| compound | space group | system | functional | result |
|---|---|---|---|---|
| C10Br8N2 | #14 | - | r2SCAN+D3(BJ)-ATM | reciprocal of the direction-averaged inverse hole effective mass 3.754 m_e |
| PbH3Cl | #36 | at 1 GPa | HSE06+D3 | calculated electronic band gap 4.70 eV |